DFT results

1. Fe8CoNi [P3m1]: PBEsol lattice constant a 2.433 Å, lattice constant c 19.42 Å